DFT results

cubic ScZrRuPd (space group No. 216) / r²SCAN / 4d orbital population per Pd atom (occupied states) 9.2 / centroid of the occupied Pd 4d PDOS (EF = 0) -4.05 eV
Yb2IrGe2 (space group C2/m) / r²SCAN / 5d orbital population per Yb atom (occupied states) 1.9 / centroid of the occupied Yb 5d PDOS (EF = 0) -3.43 eV / 4f orbital population per Yb atom (occupied states) 13.6 / centroid of the occupied Yb 4f PDOS (EF = 0) -0.69 eV / 5d orbital population per Ir atom (occupied states) 8.1 / centroid of the occupied Ir 5d PDOS (EF = 0) -2.76 eV
monoclinic Mg₂UO₂(PO₄)₂ (space group No. 12) / r²SCAN / 2p orbital population per O atom (occupied states) 4.9 / O 2p-band center vs. VBM (occupied states) -2.61 eV
Sc2IrAl (space group P4/mmm) / r²SCAN / 3d orbital population per Sc atom (occupied states) 1.9 / centroid of the occupied Sc 3d PDOS (EF = 0) -2.52 eV / 5d orbital population per Ir atom (occupied states) 8.1 / centroid of the occupied Ir 5d PDOS (EF = 0) -3.14 eV / 3p orbital population per Al atom (occupied states) 2.5 / centroid of the occupied Al 3p PDOS (EF = 0) -2.64 eV
rhombohedral CsTl₂Sc₃F₁₂ (space group No. 166) / r²SCAN / 3d orbital population per Sc atom (occupied states) 1.0 / Sc 3d-band center vs. VBM (occupied states) -3.34 eV / 2p orbital population per F atom (occupied states) 5.6 / F 2p-band center vs. VBM (occupied states) -2.52 eV
rhombohedral Tl₄Y₃BiSe₈ (space group No. 166) / r2SCAN+rVV10 / 6p orbital population per Bi atom (occupied states) 2.2 / 4p orbital population per Se atom (occupied states) 4.7 / Se 4p-band center vs. VBM (occupied states) -2.62 eV
triclinic C₁₄H₁₇FO₄ (space group No. 2) / r2SCAN+rVV10 / 2p orbital population per F atom (occupied states) 5.2 / F 2p-band center vs. VBM (occupied states) -5.91 eV
rhombohedral NaBa₃RuO₆ (space group No. 167) / r²SCAN / 5p orbital population per Ba atom (occupied states) 5.8 / Ba 5p-band center vs. VBM (occupied states) -11.14 eV / 4d orbital population per Ru atom (occupied states) 5.6 / Ru 4d-band center vs. VBM (occupied states) -3.79 eV / 2p orbital population per O atom (occupied states) 5.2 / O 2p-band center vs. VBM (occupied states) -2.06 eV
orthorhombic Zr₂NiSi₃ (space group No. 69) / r²SCAN / 4d orbital population per Zr atom (occupied states) 3.2 / centroid of the occupied Zr 4d PDOS (EF = 0) -2.75 eV / 3d orbital population per Ni atom (occupied states) 8.9 / centroid of the occupied Ni 3d PDOS (EF = 0) -2.69 eV / 3p orbital population per Si atom (occupied states) 3.0 / centroid of the occupied Si 3p PDOS (EF = 0) -4.42 eV
orthorhombic Ni₈GeSi₂ (space group No. 71) / r²SCAN / 3d orbital population per Ni atom (occupied states) 8.9 / centroid of the occupied Ni 3d PDOS (EF = 0) -2.11 eV / 4s orbital population per Ge atom (occupied states) 1.5 / centroid of the occupied Ge 4s PDOS (EF = 0) -10.12 eV / 4p orbital population per Ge atom (occupied states) 3.2 / centroid of the occupied Ge 4p PDOS (EF = 0) -4.87 eV
UIrGa5 (space group P4/mmm) / r²SCAN / 6d orbital population per U atom (occupied states) 3.2 / centroid of the occupied U 6d PDOS (EF = 0) -3.46 eV / 5f orbital population per U atom (occupied states) 3.0 / centroid of the occupied U 5f PDOS (EF = 0) -0.79 eV / 5d orbital population per Ir atom (occupied states) 8.0 / centroid of the occupied Ir 5d PDOS (EF = 0) -3.38 eV
C39H31NO4S (space group P1) / r2SCAN+rVV10 / 2p orbital population per C atom (occupied states) 2.8 / C 2p-band center vs. VBM (occupied states) -5.02 eV / 1s orbital population per H atom (occupied states) 0.7 / H 1s-band center vs. VBM (occupied states) -5.91 eV / 2p orbital population per O atom (occupied states) 4.6 / O 2p-band center vs. VBM (occupied states) -4.18 eV